Calculated properties

zinc-blende Si0.5Ge0.5 (F-43m), O(i)–Sb(Si), ordered alloy structure
functional: hybrid DFT (HSE06)
total magnetic moment in charge state +1: 0 μ_B
total magnetic moment in charge state -1: 0 μ_B

Zr2Si0.25Ni0.75 (I4/mcm), substitutionally disordered alloy
functional: DFT (r2SCAN)
volume: 18.6 Å3/atom